Simulation summary

r2SCAN predicts that wurtzite cadmium selenide (+1.5% (0001) biaxial strain) has a lowest ω_opt(Γ) (< 0 if imaginary) of 35.33 1/cm.
MACE-MPA-0 (machine-learned potential) gives AlH3 [R-3c] (-2.4% biaxial strain in the (0001) plane, other dimensions held) a lowest ω_opt(Γ) (< 0 if imaginary) of 329.9 1/cm.
PBEsol gives Cd3ZnTe4 [P-43m] a lowest ω_opt(Γ) (< 0 if imaginary) of 34.94 1/cm.
PBE+D3(BJ) gives ZrSSe [C2/m, no. 12] a lowest ω_opt(Γ) (< 0 if imaginary) of 65.58 1/cm.
PET-OMat-S (machine-learned potential) predicts that CuPt-ordered InGaAs2 [R3m, no. 160] (+1.2% (0001) biaxial strain) has a lowest ω_opt(Γ) (< 0 if imaginary) of 42.74 1/cm.
MACE-MPA-0 (machine-learned potential) predicts that HfZrGe2O8 [Pm, no. 6] has a lowest ω_opt(Γ) (< 0 if imaginary) of 74.12 1/cm.
r2SCAN gives sulvanite-type Cu3TaSe4 [P-43m] (+1.6% uniaxial strain along [111]) a lowest ω_opt(Γ) (< 0 if imaginary) of 74.74 1/cm, an average high-frequency dielectric constant of 6.526, a static refractive index n(0) averaged over directions of 2.555 and a linear birefringence (e-ray index minus o-ray index) of 0.017.
PET-OMAD-S (machine-learned potential) gives Cd2SeTe [R3m, no. 160] (-2% (0001) biaxial strain) a lowest ω_opt(Γ) (< 0 if imaginary) of 26.63 1/cm.
MEAM (force field) predicts that TiCo [Pm-3m, no. 221] (-0.75% (001) biaxial strain) has a lowest ω_opt(Γ) (< 0 if imaginary) of 307.1 1/cm.
PBEsol predicts that LuSi2NbO8 [I-4m2, no. 119] has a lowest ω_opt(Γ) (< 0 if imaginary) of 120.8 1/cm, an average high-frequency dielectric constant of 4.463, a static refractive index n(0) averaged over directions of 2.112 and a linear birefringence (e-ray index minus o-ray index) of 0.087.
PBEsol predicts that Ba2S3 [I41md] (+4.5% uniaxial strain along [001]) has a lowest ω_opt(Γ) (< 0 if imaginary) of 33.08 1/cm, an average high-frequency dielectric constant of 5.622 and a static refractive index n(0) averaged over directions of 2.371.
PBE+D3(BJ) predicts that 2H β-gallium selenide (-1.5% (0001) biaxial strain) has a lowest ω_opt(Γ) (< 0 if imaginary) of 18.95 1/cm.
LDA predicts that 2H-silicon has a lowest ω_opt(Γ) (< 0 if imaginary) of 95.43 1/cm.
r2SCAN predicts that ThNi2Ge2 [I4/mmm] (-0.75% biaxial strain in the (001) plane) has a lowest ω_opt(Γ) (< 0 if imaginary) of 52.78 1/cm.
MACE-MPA-0 (machine-learned potential) predicts that LaB6 [Pm-3m] (at 8 GPa) has a lowest ω_opt(Γ) (< 0 if imaginary) of 181.1 1/cm.
PBE+D3(BJ) predicts that LiSb2NbO6 [P4mm, no. 99] has a lowest ω_opt(Γ) (< 0 if imaginary) of -117.6 1/cm.